Calculated properties

Calculations on a (012)-oriented Ir4GeSb3 surface (#11) with r2SCAN yield an electron work function of 4.84 eV.

Calculations on the (11-20) surface of Ba3Pt2 (R-3) with r²SCAN+rVV10 yield an electron work function of 2.37 eV.

With r2SCAN, we obtain for a (001)-oriented intermetallic HfTi2Ni2 surface (#12) (no spin) an electron work function of 3.91 eV.

Calculations on a (10-1)-oriented surface of chromium aluminum carbide CrAl2C2 (#5) with r2SCAN yield an electron work function of 5.08 eV.

With r²SCAN+rVV10, we obtain for a (103)-oriented surface of lithium niobium oxide Li2NbO3 (#71) an electron work function of 2.81 eV.

Calculations on the (02-21) surface of Y2WIr3 (R-3m) with r2SCAN yield an electron work function of 3.74 eV.

With r²SCAN+rVV10, we obtain for the (100) surface of Sc5Se5S3 (P21) an electron work function of 5.76 eV.

With r²SCAN+rVV10, we obtain for a (110)-oriented surface of calcium indium oxide Ca4InO (#63) an electron work function of 2.83 eV.

Calculations on a (10-11)-oriented surface of platinum boride Pt3B (#182) with r2SCAN yield an electron work function of 5.39 eV.

Calculations on a (100)-oriented 2H AlCu3 martensite surface with r²SCAN+rVV10 yield an electron work function of 4.95 eV.

Calculations on the (02-21) surface of LiNi2Ge2 (P-3m1) (no spin) with r2SCAN yield an electron work function of 4.06 eV.

With r2SCAN, we obtain for a (10-10)-oriented intermetallic BaPd surface (#194) an electron work function of 1.85 eV.